Computed values

Crystal  Symmetry  Case  Method  Calculated band gap E<sub>g</sub> [eV]
rhombohedral MoAsF  #160  nanosheet, 2L  HSE03  1.29